DFT results

TaMn$_2$Pd$_9$ (P4/mmm), (112) surface | r²SCAN | E$_{surf}$ 1.80 J m⁻²